Computed values

| crystal | case | theory | result |
|---|---|---|---|
| gaseous SiMe3(OiPr)⁺ | doublet, cation of: isopropoxytrimethylsilane | ωB97X-D3(BJ) | Hirshfeld charge on the Si atom 0.54 e; least positive Hirshfeld charge on one methyl ligand 0.06 e; most positive Hirshfeld charge on one methyl ligand 0.28 e; Hirshfeld charge on the isopropoxo ligand 0.07 e; Hirshfeld spin population on the Si atom 0.12; lowest Hirshfeld spin population on one methyl ligand 0.05 |
| gaseous SiMe2(OH)⁺ | singlet, cation of: hydroxodimethylsilicon | ωB97X-D3(BJ) | Hirshfeld charge on the Si atom 0.76 e; Hirshfeld charge on each methyl ligand 0.11 e; Hirshfeld charge on the hydroxo ligand 0.01 e |